First-principles data

r²SCAN predicts that BaCr5Te2Se6 (space group #12) (remark: the magnetic order is undecided) has a maximum on-site magnetic moment of 3.14 μ_B, a Js of 0.00 T, an abs((N_↑ − N_↓)/(N_↑ + N_↓)) at EF of 0.00 % and an energy gain of the FM state over the most stable alternative spin configuration of -3 meV per magnetic atom.
r²SCAN gives Mn4FeGa (space group #12) a maximum on-site magnetic moment of 3.42 μ_B, a Js of 0.00 T, an abs((N_↑ − N_↓)/(N_↑ + N_↓)) at EF of 0.00 % and an energy gain of the FM state over the most stable alternative spin configuration of -171 meV per magnetic atom.
r2SCAN+rVV10 predicts that GdAg8CuHg14B8Se32 (space group P-4) (remark: the magnetic order is undecided) has a maximum on-site magnetic moment of 7.00 μ_B, a Js of 0.05 T and an energy gain of the FM state over the most stable alternative spin configuration of 0.0 meV per magnetic atom.
r²SCAN predicts that CsMn3WSi8O24 (space group P2) (remark: the magnetic order is undecided) has a maximum on-site magnetic moment of 4.08 μ_B, a Js of 0.09 T and an energy gain of the FM state over the most stable alternative spin configuration of -60 meV per magnetic atom.